Calculated properties

RPBE gives diffusion of the Ni self-interstitial along the (101) twin boundary in MnP-type NiSi (remark: not checked against measurements; a path might leave an antisite behind) a barrier height for diffusive migration along [-101] of 1.74 eV, a minimum migration barrier over directions, relative to the bulk value of -1.68 eV and a migration barrier in the easiest direction minus the bulk's, plus the segregation energy of -3.06 eV.
PBEsol on r2SCAN geometries gives Co hopping between interstitial positions in TiB2 [P6/mmm, #191] (remark: not checked against measurements) a migration energy in the (001) plane of 0.21 eV and a migration barrier in all three dimensions of 1.73 eV.
GGA-PBEsol gives Si on Rh's site paired with one Rh vacancy in RhSi [Pnma, #62] (remark: the same calculation in r2SCAN missed its lab check on diffusion in compounds; a lower path may exist) a migration barrier along c of 2.84 eV, a c-axis diffusion activation energy Q, E_f + E_m, stoichiometric composition at 300 °C of 7.58 eV and a c-direction migration barrier E_m (reference: lowest metastable intermediate on the path) of 2.72 eV.
RPBE predicts that diffusion of the interstitial N along the Σ3 (111)[1-10] symmetric tilt grain boundary in CsCl-type NiAl (remark: not checked against measurements) has a barrier height for diffusive migration along [1-10] of 0.90 eV, a barrier height for diffusive migration along [11-2] of 0.90 eV, a minimum migration barrier over directions, relative to the bulk value of 0.50 eV and a migration barrier in the easiest direction minus the bulk's, plus the segregation energy of -0.58 eV.
r²SCAN predicts that vacancy-mediated migration of Sn in TiAlN2 [I4_1/amd, #141] (ordered compound, not a random alloy, X_N–V_N pair (X = migrating atom)) (remark: not checked against measurements; activation energies built on it missed their lab check) has an energy barrier for migration parallel to [010] of 3.82 eV, an upper limit on the migration energy for diffusion in all three dimensions of 3.88 eV and a highest transition-state energy among the impurity hops, referenced to the ground-state impurity–vacancy complex of 2.43 eV.
r²SCAN gives Cu migration by the vacancy mechanism in HfC [Fm-3m] (on C's site, paired with a vacancy of C) (remark: not checked against measurements; activation energies built on it missed their lab check) a migration barrier in all three dimensions of 3.51 eV and a highest transition-state energy among the impurity hops, referenced to the ground-state impurity–vacancy complex of 1.59 eV.
optB86b-vdW on r2SCAN geometries gives Al hopping between interstitial positions in Ta4N5 [I4/m, #87] (remark: not checked against measurements) an energy barrier for migration parallel to [001] of 4.89 eV, an upper limit on the migration energy for diffusion in all three dimensions of 5.11 eV and a solution energy at the highest saddle point, relative to bulk Al of 5.13 eV.
PBEsol on r2SCAN geometries predicts that vacancy-mediated migration of Li in WSi2 [I4/mmm, #139] (occupying the Si lattice site, associated with a missing Si atom) (remark: not checked against measurements; activation energies built on it missed their lab check) has a migration energy in the (001) plane of 0.43 eV, an upper limit on the migration energy for diffusion in all three dimensions of 2.08 eV and a highest transition-state energy among the impurity hops, referenced to the ground-state impurity–vacancy complex of 0.30 eV.
GGA-PBEsol predicts that diffusion of the pair of substitutional Al and a vacancy on Ti sites in bulk rock-salt TiN (remark: not checked against measurements) has an energy barrier for migration of 3.94 eV.
r²SCAN predicts that the ZrSi2(001) surface Zr vacancy (C49, Si/Zr-terminated) (unreconstructed surface) (remark: this method missed its lab check on pure metals' adatoms; its lowest form is Si vacancy plus Si on Zr's site; a lower path may exist; a lower form of the defect may exist; may not be converged with the cell's size; this ideal face wouldn't be stable in equilibrium) has an E_m∥, migration barrier in the [100] direction of 2.40 eV, an activation energy Q for [100] diffusion, formation plus migration, at exact stoichiometry and 300 °C of 2.66 eV, a diffusion barrier along [100] measured from the lowest-energy metastable state on the pathway of 2.11 eV and a transition-state energy relative to the unreconstructed defect for migration along [100] of 1.84 eV.
RPBE predicts that the silicon adatom on a (110)-oriented, Si-terminated surface of FeB-structure TiSi (as-cleaved surface cell kept, top atoms shifted to the lowest minimum found) (remark: the same calculation in r2SCAN missed its lab check on pure metals' adatoms; a lower path may exist; uses lower magnetic states in which it wasn't relaxed; this form of the face wouldn't be stable in equilibrium) has a migration barrier across [001] of 1.20 eV and an activation energy for diffusion perpendicular to [001] (formation + migration), stoichiometric crystal at 300 °C of 1.62 eV.
r²SCAN predicts that Al on Nb's site paired with one Nb vacancy in Al3Nb [I4/mmm, #139] (Al3Ti-type structure) (remark: this method missed its lab check on diffusion in compounds) has a migration barrier in the basal plane of 4.88 eV, a Q⊥c (formation plus migration), stoichiometric crystal at 300 °C of 9.50 eV, an activation energy for basal migration, measured from the lowest-lying metastable configuration on the path of 4.69 eV, a migration barrier along c of 5.86 eV, a c-axis diffusion activation energy Q, E_f + E_m, stoichiometric composition at 300 °C of 10.47 eV and a c-direction migration barrier E_m (reference: lowest metastable intermediate on the path) of 5.57 eV.
RPBE gives diffusion of the Sc vacancy along the coincidence interface of Al3Sc(111) with Ti-terminated TiN(111) (1:4 surface unit cells, twist angle 0°, in-plane strain in TiN of -3.4% and -3.4%) (remark: the same calculation in r2SCAN missed its lab check; an idealized interface) a barrier height for diffusive migration along [10-1] of 2.11 eV, a barrier height for diffusive migration along [-12-1] of 2.11 eV, a minimum migration barrier over directions, relative to the bulk value of -1.12 eV and a migration barrier in the easiest direction minus the bulk's, plus the segregation energy of -0.98 eV.
RPBE gives Si on Co's site paired with one Co vacancy in CoSi2 [Fm-3m, #225] (remark: the same calculation in r2SCAN missed its lab check on diffusion in compounds) a diffusion energy barrier of 1.79 eV and a diffusion activation energy Q, E_f + E_m, stoichiometric composition at 300 °C of 3.21 eV.
r²SCAN predicts that H hopping between interstitial positions in rock-salt TaC (path: the lowest for long-range travel) (remark: not checked against measurements) has a diffusion energy barrier of 0.37 eV, an activation volume for migration (positive when the barrier increases with pressure) of -0.9 Å^3, a biaxial strain sensitivity of the activation energy for migration, (001) plane, tension positive of 29 meV/% and a slope of the hopping barrier versus tensile strain for uniaxial loading along [100] of 12 meV/%.
RPBE on r2SCAN geometries predicts that Cu migration by the interstitial mechanism in TaB2 [P6/mmm] (remark: not checked against measurements) has a migration barrier in all three dimensions of 3.42 eV, a solution energy at the highest saddle point, relative to bulk Cu of 9.15 eV, a ΔE (true interstitial − most stable form, on a host atom's site) of 3.13 eV and a diffusion barrier between interstitial sites, excluding paths that rest on a host atom's site of 0.28 eV.